We ran optB88-vdW//rev-vdW-DF2 on (CH₃)₂NNH₂* → N(CH₃)₂* + NH₂* on C₆H₆/Mo(110) (C₆H₆ precoverage = 1.7 nm⁻²) (A = 1.75 nm²) (remark: the same calculation in rev-vdW-DF2 missed its lab check on clean surfaces' barriers; the clean surface's cell may differ in width) and found that its coverage-induced shift of the transition-state energy from its clean-surface value, both relative to the gas phase is 0.28 eV. We ran RPBE//rev-vdW-DF2 on the reaction Ru(cod)(CO)3* → Ru(cod)(CO)2* + CO* on Ru(0001) precovered with 7.5 O per nm² (1.59 nm² cell, cod: 1,5-cyclooctadiene) (remark: the barrier may be far too high, as the path may not begin at the reactant's lowest pose; the clean surface's value is doubtful) and found that its coverage-induced shift of the transition-state energy from its clean-surface value, both relative to the gas phase is 1.69 eV.